Calculated properties

Task: estimate the r2SCAN result for a substitutional Sn impurity at the Sb site in copper(I) hexafluoroantimonate (Fm-3m) (substituted fraction x = 1/4).
Answer: mean density of states in a window of roughly ±0.4 eV centred on EF 0.218 states/eV per atom, spin polarization P close to the Fermi level -65.84 %, total spin moment per cell 1.019 Bohr magnetons and largest atomic spin magnetic moment 0.342 Bohr magnetons

Q: What does MS2 give for ThCr2Si2-type As2BaRu2?
A: The mean density of states in a window of roughly ±0.4 eV centred on EF is 0.397 states/eV per atom.

Task: estimate the HSE06 result for a neutral C interstitial defect in AuCu14Zn (Amm2) (48 atoms per supercell).
Answer: mean density of states in a window of roughly ±0.4 eV centred on EF 0.227 states/eV per atom

Q: What does r2SCAN give for PPd3Sr (Pm)?
A: The mean density of states in a window of roughly ±0.4 eV centred on EF is 0.369 states/eV per atom.

Q: What does rev-vdW-DF2 give for a neutral Ca-on-W antisite in B6CaW2 (Immm) (27 atoms per supercell)?
A: The mean density of states in a window of roughly ±0.4 eV centred on EF is 0.228 states/eV per atom.

Q: What does HISS give for a neutral La-on-Rh antisite in LaNRhSi (P4/nmm) (32 atoms per supercell)?
A: The mean density of states in a window of roughly ±0.4 eV centred on EF is 0.237 states/eV per atom.

Task: estimate the PBEsol result for a substitutional Ni impurity at the Ir site (site 1 of 2) in Co3Ir2 (P-6m2) (Ni doping level: 25%).
Answer: mean density of states in a window of roughly ±0.4 eV centred on EF 1.213 states/eV per atom, spin polarization P close to the Fermi level -16.95 %, total spin moment per cell 10.73 Bohr magnetons and largest atomic spin magnetic moment 1.715 Bohr magnetons

Q: What does r2SCAN give for HfO8RuTi2 (Pmmm) (remark: not the ground state)?
A: The mean density of states in a window of roughly ±0.4 eV centred on EF is 0.125 states/eV per atom, the spin polarization P close to the Fermi level is -96.50 % and the largest atomic spin magnetic moment is 1.255 Bohr magnetons.

Task: estimate the optPBE-vdW result for Pd3Si (I-4).
Answer: mean density of states in a window of roughly ±0.4 eV centred on EF 0.424 states/eV per atom

Q: What does r2SCAN give for a substitutional Cl impurity at the O site (4-fold site) in Ca5Ir3O12 (P-62m) (substituted fraction x = 1/24)?
A: The mean density of states in a window of roughly ±0.4 eV centred on EF is 0.497 states/eV per atom.

Q: What does optB88-vdW give for D022 TaAl3 (I4/mmm)?
A: The mean density of states in a window of roughly ±0.4 eV centred on EF is 0.184 states/eV per atom.

Task: estimate the r2SCAN result for a neutral missing O atom (site 5 of 12) in O4V2Zn (P3m1) (42 atoms per supercell).
Answer: mean density of states in a window of roughly ±0.4 eV centred on EF 0.370 states/eV per atom, spin polarization P close to the Fermi level 99.64 %, total spin moment per cell 24 Bohr magnetons and largest atomic spin magnetic moment 1.721 Bohr magnetons

Task: estimate the HSE06 result for Ga2LaSi2 (P-3m1).
Answer: mean density of states in a window of roughly ±0.4 eV centred on EF 0.323 states/eV per atom

Q: What does r2SCAN give for Cu3Pd13 (Amm2)?
A: The mean density of states in a window of roughly ±0.4 eV centred on EF is 1.386 states/eV per atom.

Q: What does PBEsol give for a substitutional Nb impurity at the Zr site in O4TaZr (P-1) (substituted fraction x = 1/6)?
A: The mean density of states in a window of roughly ±0.4 eV centred on EF is 0.275 states/eV per atom.

Q: What does HSE06 give for a substitutional Co impurity at the Ni site in NiSbTi (F-43m) (substituted fraction x = 1/8)?
A: The mean density of states in a window of roughly ±0.4 eV centred on EF is 0.613 states/eV per atom.

Q: What does HSE06 give for a substitutional Pb impurity at the Nb site (12-fold site) in B2Nb3 (P4/mbm) (Pb doping level: 16.7%)?
A: The mean density of states in a window of roughly ±0.4 eV centred on EF is 0.395 states/eV per atom.

Task: estimate the r2SCAN result for a substitutional In impurity at the Nb site in IrNb (P4/mmm) (substituted fraction x = 1/16).
Answer: mean density of states in a window of roughly ±0.4 eV centred on EF 0.747 states/eV per atom

Task: estimate the r2SCAN result for a neutral missing As atom in AsLaNiRhSn (P4/nmm) (30 atoms per supercell).
Answer: mean density of states in a window of roughly ±0.4 eV centred on EF 0.638 states/eV per atom

Task: estimate the rVV10 result for a neutral V-on-W antisite (next to 3 S and 3 Se) in WVS2Se2 (P3m1) (36-atom cell).
Answer: mean density of states in a window of roughly ±0.4 eV centred on EF 0.391 states/eV per atom, spin polarization P close to the Fermi level -24.85 %, total spin moment per cell 5.249 Bohr magnetons and largest atomic spin magnetic moment 0.812 Bohr magnetons

Q: What does HSEsol give for a neutral C-on-Si antisite (site 5 of 5) in C3Si5 (P3m1) (32 atoms per supercell)?
A: The mean density of states in a window of roughly ±0.4 eV centred on EF is 0.099 states/eV per atom.

Q: What does TM give for A15 niobium-germanium (Pm-3n)?
A: The mean density of states in a window of roughly ±0.4 eV centred on EF is 1.095 states/eV per atom.

Q: What does HSE06 give for a neutral missing Pt atom (site 1 of 4) in Mg2Pt9Sn (P4/mmm) (24 atoms per supercell)?
A: The mean density of states in a window of roughly ±0.4 eV centred on EF is 0.553 states/eV per atom.

Task: estimate the PBEsol result for Au substituting for Pt in L11 PtCu (R-3m) (1 in 16).
Answer: mean density of states in a window of roughly ±0.4 eV centred on EF 0.496 states/eV per atom